ZrSi₂ (zirconium silicide) (C2/c), Zn_Si (next to 2 Si and 6 Zr), substitution level 1/20
functional: HSE06
substitutional energy: 0.34 eV

cubic perovskite BaMoO₃, La_Ba, substitution level 1/8
functional: r2SCAN-L
remark: doubtful: it includes the strain energy of another functional's geometry
substitutional energy: -0.13 eV